First-principles data

Crystal, Symmetry, Functional, Cell volume per atom [Å3/atom]
LiYSe2, "P4/mmm, no. 123", TPSS, 22.9